Simulation summary

PBEsol run on MgZnSi (space group F-43m) finished: mean atomic volume = 17.5 Å3/atom
r2SCAN run on Hf2NbV5S12 (space group P1) finished: mean atomic volume = 19.8 Å3/atom
rSCAN run on MgTaSb (space group No. 129) finished: calculated E_g = 0.00 eV
PBEsol run on LiSeAsS (space group No. 6) (remark: without LO-TO splitting) finished: highest phonon wavenumber at q = 0 (without LO–TO splitting) = 394 cm^-1